{"formula": "O vacancy with added 2 F near the interface of HfO2/SiO2 on Si(001)", "case": "0.1 Å from the upper (001) face of Si, interface 1, into amorphous SiO₂", "xc": "DFT (r2SCAN)", "remark": "one site in one model; not checked against measurements", "binding energy (positive if bound) relative to 2 separate atoms of interstitial F 6.5 Å into the Si (Fermi level at the VBM of Si) [eV]": 3.29, "binding energy (positive if bound) relative to 2 separate atoms of interstitial F 6.5 Å into the Si (Fermi level at mid-gap of Si) [eV]": 4.05, "binding energy (positive if bound) relative to 2 separate atoms of interstitial F 6.5 Å into the Si (Fermi level at the CBM of Si) [eV]": 4.24}